Simulation summary

We ran r2SCAN+rVV10 on pyridine adsorbed on hydroxylated bixbyite Y2O3(111), with 3.1 bridging OH per nm² (coverage 0.52 per nm², intact) and found that its shortest N-Y bond length between adsorbate and surface is 2.68 angstrom.